Calculated properties

Calculations on the reaction H2O* → OH* + H* on Si-terminated MnP-type RhSi(011) (axes b < a < c) precovered with 12.6 Si per nm² (1.58 nm² cell) with RPBE//rev-vdW-DF2 (remark: the surface itself rearranges; the layer rearranges into a higher form than its reference, and a lower one may exist; the search may have missed a lower arrangement of the layer) yield an energy barrier for the surface reaction from the adsorbed initial state of 0.22 eV, an Ea of the reverse step, with the products adsorbed apart as the reference of 1.27 eV, an energy of the activated complex relative to the reactant in the gas phase of 0.25 eV and a transition-state energy relative to that on the clean surface, both referenced to the gas phase of 0.15 eV. With r²SCAN, we obtain for interstitial H paired with Cu substituting for Ru in ruthenium (P6_3/mmc, hexagonal) (3.56 Å pair in a 96-site cell, 2 host atoms common to both first shells, H–Ru coordination number 6) a minimum H-Ru distance of 1.92 Å. Calculations on the aqueous cleavage of the Si-N bond of Si(NH2)3-N(SiH3)2 (a cluster model of silicon nitride) by HF with H3PO4 (3 further explicit waters, etchant at 1 mol/L, its parts already together, associative path) with LC-ωPBE-D3(BJ)/SMD//B3LYP-D4 (remark: this method missed its lab check) yield a fourth transition-state free energy with respect to infinitely separated reactants (silicon–fluorine bond cleavage, 25 °C) of -53.8 kJ/mol, a ΔG for forming the fourth intermediate, an adduct, from the isolated reactants at 25 °C of -59.6 kJ/mol, a ΔG of the fifth intermediate (adduct) vs. separated reactants at 25 °C of -82.1 kJ/mol, a free energy of the sixth intermediate, an adduct, with respect to the isolated reactants at 25 °C of -123.8 kJ/mol, a relative free energy of TS7 with respect to the isolated reactants (Si-O bond scission, at 25 °C) of -53.2 kJ/mol and a relative Gibbs energy of adduct IM7 at 25 °C (separated reactants = 0) of -72.3 kJ/mol. With binary-encounter-Bethe (BEB) theory on G0W0 levels//ωB97X-D3(BJ), we obtain for gaseous Zn(SiMe3)2 (name: bis(trimethylsilyl)zinc) (remark: not checked against measurements) a total electron impact ionisation cross-section at 8 eV of 0.117 Å², a total electron impact ionisation cross-section at 10 eV of 0.764 Å², a total electron impact ionisation cross-section at 12 eV of 2.26 Å², a total electron impact ionisation cross-section at 15 eV of 5.69 Å², a total electron impact ionisation cross-section at 20 eV of 13.1 Å² and a total electron impact ionisation cross-section at 30 eV of 22.9 Å². Calculations on subsurface interstitial N under the Si-terminated tetragonal WSi2(112) surface (the most weakly bound atom of an adsorbed layer of 4.8 N atoms/nm² (4 per cell), with the others left on the surface, most stable site up to 2.15 Å deep) with rev-vdW-DF2 yield a maximum displacement d_max of any host atom in response to all N in the supercell of 0.83 Å and a substrate deformation energy per supercell caused by all its N atoms of 2.45 eV. Calculations on HCl on the Si-terminated (10-12) surface of TaSi2 precovered with 5.2 Cl/nm² (lateral cell area: 1.53 nm²) with rev-vdW-DF2 yield a r(Cl–H) within the adsorbate of 1.31 Å. With HSE06 on r²SCAN geometries, we obtain for a Ga atom (bonded to 6 O; to 4 O without the defect; 3.06 Å from the defect) at interstitial H (charge -1; as a hydroxyl; nearest metals Ga at 2.2 Å, Ga at 2.2 Å, Zn at 2.4 Å, Ga at 2.9 Å and Ga at 3.1 Å) in amorphous ternary oxide containing gallium and zinc in a mole ratio of 2 to 1 (remark: such values missed their lab check; a learned potential made the glass; metals trap two of the electrons) a ⁷¹Ga QCC (C_Q) of -16.5 MHz. With PBEsol ΔSCF on r²SCAN+rVV10 geometries, we obtain for a Si atom (in C3H9Si; bonded to 3 C, and to N of the surface) of reacted SiMe3Cl (split into C3H9Si (on N) and Cl (on Si)) on bare β-Si3N4 (10-10) surface (surface coverage 0.76 nm⁻²) (remark: its lab check passed, but had no case like this; other products may be lower) a BE(Si 2p3/2) relative to E_vac of the surface prior to adsorption (single-line experimental calibration) of 105.96 eV and a Si 2p3/2 relative binding energy (substrate line set to zero) of -1.31 eV. With LC-ωPBE-D3(BJ)/SMD//B3LYP-D4, we obtain for aqueous scission of the Si-Si bond in SiHF-Si by water, assisted by NH3, on the edge of a 10-atom silicon cage terminated with H, a cluster model of Si (100) (3 extra explicit H2O, [etchant] = 1 M, associative pathway) (remark: this method missed its lab check; the change with temperature is unreliable) a lg(k/s⁻¹) per bond from Eyring theory at 80 °C and c(etchant) = 1 mol/L of 4.3. Calculations on In on V's site in V2N (P-31m) (rich limits set by the pure elements or spontaneous vacancies, ignoring other compounds) with optB86b-vdW on r²SCAN geometries (remark: not checked against measurements) yield an In impurity formation energy in the V-rich limit, referenced to bulk In of 4.22 eV and an In impurity formation energy in the N-rich limit, referenced to bulk In of 2.58 eV. With r²SCAN on r²SCAN+rVV10 geometries, we obtain for an F atom (bonded to Zn of the surface) of reacted NF3 (split into FN (on O) and 2 × F (on Zn)) on bare w-ZnO(10-10) (surface coverage 0.75 nm⁻²) (remark: other products may be lower; less sure, as electrons probably drifted into a level that the hole pulls down) a QTAIM charge of F in the presence of the core hole, including the hole's charge of 0.01 e and a number of electrons gained by the adsorbate on core-hole formation from Bader analysis, which overestimates the charge transfer of 0.31. Calculations on the elementary step AlH3(ads) + CuCl(ads) → AlH3Cl(ads) + Cu(ads) on η2-CuAl(001) (Al/Cu termination, axes b < c < a) with harmonic transition-state theory on rev-vdW-DF2 (remark: this method missed its lab check on barriers; a lower path, on which other bonds change too, may exist) yield a log₁₀(k1/s⁻¹), forward step, per site with θ = 1 for each adsorbed reactant, T = 200 °C of 4.3, a log₁₀(k1/s⁻¹), forward step, per site with θ = 1 for each adsorbed reactant, T = 300 °C of 5.7, a log₁₀(k1/s⁻¹), forward step, per site with θ = 1 for each adsorbed reactant, T = 400 °C of 6.7 and a base-10 logarithm of the per-site reverse rate constant in s⁻¹ at 300 °C and unit coverages of 6.8.